Computed values

Formula, Space group, Case, Theory, Remark, Result
KLiNb2O6, R32, -, DFT (PBEsol), without LO-TO splitting, top zone-centre optical mode 891 cm^-1
orthorhombic WHfO5, "Pmma, orthorhombic", pressure: 10 GPa, r2SCAN meta-GGA, without LO-TO splitting, top zone-centre optical mode 1041 cm^-1
monoclinic ordered GeS0.5Se0.5, "P2_1/m, monoclinic", -, LDA (VWN), -, average electron effective mass 0.24 m₀
trigonal Al5GaAs6, "P3m1, trigonal", -, PET-MAD-S 1.6+D3(BJ) (machine-learned potential), -, formation energy from the elements -0.6 eV/atom